{"compound": "Be2SSe", "space_group": "I-42d", "system": "Sb substituting for S, 1 in 8", "method": "r2SCAN", "cell length a [Å]": 5.038, "cell length c [Å]": 10.25, "mean distance between the dopant and its 4 nearest neighbours [Å]": 2.381, "relative variation of the volume per atom [%]": 2.927}
{"compound": "(10-10)-oriented Sc3Pt4In surface", "space_group": "R-3m", "system": "5.3 Å thin film", "method": "HSE06", "WF [eV]": 3.7}
{"compound": "LiScAuAl", "space_group": "F-43m", "system": "(110) surface, 9.0 Å film", "method": "WC", "WF [eV]": 3.0}
{"compound": "Mg3Cd3La8Ge2", "space_group": "I4/mmm", "method": "PET-OMAD-S (machine-learned potential)", "bulk modulus [GPa]": 44}
{"compound": "LaCoN3", "space_group": "C2/m", "system": "neutral N vacancy (site 1 of 3), 30-atom cell, from the pure elements", "method": "PBEsol", "formation energy [eV]": 2.2}
{"compound": "MgZn5Te6", "space_group": "P3m1", "system": "substitutional Au on the Zn site (AuZn) (site 2 of 5), 1 in every 15 substituted", "method": "r2SCAN", "remark": "doubtful", "total magnetization of the cell [μ_B]": 0.334, "maximum site-projected spin moment [μ_B]": 0.051}
{"compound": "(010)-oriented SrMnZrN3 surface", "space_group": "P21/m", "system": "9.9 Å thin film", "method": "HISS", "magnetic moment [μ_B/atom]": 0.4}
{"compound": "LaCo4Al", "space_group": "P-6m2", "system": "substitutional Ge on the Al site (GeAl), 1 in every 6 substituted", "method": "PBEsol", "substitution energy E_sub [eV]": -0.4}
{"compound": "Sr2Pd4BiSb", "space_group": "C2/c", "method": "PET-OMat-S (machine-learned potential)", "G_Hill [GPa]": 17.20, "modulus of elasticity (Hill average) [GPa]": 45.36, "maximum phonon frequency at Γ (simulation cell) [cm^-1]": 179.5, "SrPd2Bi–SrPd2Sb mixing energy (Pmmn endmembers as reference) [meV/atom]": -0.350, "Poisson's ratio (Voigt–Reuss–Hill average)": 0.319, "longitudinal acoustic velocity (polycrystalline average) [km s⁻¹]": 2.872}
{"compound": "La2Y3ScTe6", "space_group": "C2/m", "system": "Bi substituting for Y (site 2 of 2), 11.1% Bi", "method": "HSE06", "density of states within about 0.4 eV of the Fermi energy [states/eV per atom]": 0.451}
{"compound": "TeO2", "space_group": "Ima2", "system": "substitutional N on the O site (NO) (site 2 of 3), 1 in every 32 substituted", "method": "PBEsol", "cell length a [Å]": 6.908, "lattice constant b [Å]": 13.14, "cell length c [Å]": 4.282, "mean distance between the dopant and its 2 nearest neighbours [Å]": 2.016, "relative variation of the volume per atom [%]": -1.016}
{"compound": "(100)-oriented Au3InGaSb surface", "space_group": "P21/m", "system": "7.7 Å thin film", "method": "LDA", "remark": "doubtful", "density of states within about 0.2 eV of the Fermi energy [states/eV per atom]": 0.354}
{"compound": "ZrTa2Nb3", "space_group": "P4/mmm", "system": "(110) surface, 9.3 Å film", "method": "PBEsol", "surface energy per unit area [J m⁻²]": 2.2}
{"compound": "YAu4Sn", "space_group": "P4/mmm", "system": "(101) surface, 13.5 Å film", "method": "LDA", "density of states within about 0.2 eV of the Fermi energy [states/eV per atom]": 0.376}
{"compound": "SrLaTeSe", "space_group": "R3m", "method": "PBEsol", "Debye temperature ΘD from the average sound velocity [K]": 235.3}
{"compound": "SnGe14Si", "space_group": "R3m", "system": "neutral Ge vacancy (site 1 of 14), 48-atom cell, from the pure elements", "method": "PBEsol", "remark": "doubtful", "formation energy [eV]": 2.4}